Au$_{8}$Ag [I4/mmm], +1% strain applied along the [110] axis
functional: HISS
remark: doubtful
average DOS within approximately ±0.2 eV of the Fermi level: 0.228 states/eV per atom

BaSrBiSbO6 [F-43m]
functional: MS-PBEl
calculated band gap E$_{g}$: 1.7 eV

GeO [Pnma]
functional: rev-vdW-DF2
mean atomic volume: 16 Å3/atom

SrPbMgH$_{6}$ [P3m1], +3.6% shear, axes [0001] and [1$\bar{1}$00]
functional: mBJ
median optical transition energy E$_{med}$: 5.500 eV

ordered BiIn$_{0.5}$Ga$_{0.5}$CO [P3m1], constrained to the Y$_{2}$InGaC$_{2}$O$_{2}$ lattice
functional: DFT (PBEsol)
Debye temperature from elastic constants: 274.0 K

HfTiZr2O8 [C2]
functional: r2SCAN+D3(BJ)
mean distance between the oxygen site and the 3 closest atoms: 2.072 angstrom

MoCo$_{7}$ [P$\bar{6}$m2]
functional: r2SCAN meta-GGA
remark: doubtful
average DOS within approximately ±0.2 eV of the Fermi level: 1.062 states/eV per atom
degree of spin polarisation around E$_{F}$: -26.70 %
modulus of rigidity (Hill average): 84.11 GPa
Young's modulus (Voigt–Reuss–Hill average): 222.2 GPa
C$_{11}$: 355.9 GPa
C$_{12}$: 202.5 GPa

ordered In$_{0.5}$Ga$_{0.5}$P [Cmmm]
functional: DFT (PBEsol)
calculated density: 5.557 g/cm3
mean NN distance: 2.637 angstrom
unit-cell parameter a: 7.042 angstrom
b-axis length: 12.47 angstrom
c lattice constant: 3.355 angstrom
average distance from the P site to its first coordination shell: 3.018 angstrom

ilmenite-type ZnTiO3 [R-3], -0.5% uniaxial strain along [0001]
functional: DFT-LDA
electron effective mass: 3.19 m₀

Ag$_{2}$PdSn [P2$_{1}$/m]
functional: r2SCAN meta-GGA
minimum first-shell coordination distance d$_{min}$ of Pd: 2.777 angstrom
longest center-to-vertex distance in the Pd coordination polyhedron: 3.061 angstrom

C$_{5}$F$_{3}$BrOS [P2$_{1}$/c]
functional: rVV10
remark: doubtful: it relaxed to a cell whose proportions differ from the given one's by over 8%
E$_{form}$: -0.7 eV per atom

delafossite ScCuO2 [R-3m]
functional: HSE06 hybrid DFT
remark: doubtful
directionally averaged hole effective mass (harmonic mean): 3.489 m₀

Fe$_{2}$InTaO$_{6}$ [R3]
functional: PET-OMat-S (machine-learned potential)
C$_{44}$: 46.12 GPa
Poisson's ratio (Voigt–Reuss–Hill average): 0.353
polycrystalline longitudinal sound velocity: 5.708 km/s
transverse sound velocity v$_{t}$ of the polycrystalline aggregate: 2.719 km/s
Debye temperature from elastic constants: 397.7 K

ErPdO2 [R-3m]
functional: DFT (PBEsol)
mean atomic volume: 15 Å3/atom

ordered Sc$_{2}$Ni$_{3}$Sn$_{0.5}$Ge$_{1.5}$ [Pm], pressure: 1.5 GPa
functional: mBEEF
average DOS within approximately ±0.4 eV of the Fermi level: 0.617 states/eV per atom

TiMn4Mo [F-43m]
functional: PET-OMat-S (machine-learned potential)
remark: without LO-TO splitting
highest-frequency Γ mode without LO–TO splitting: 339 1/cm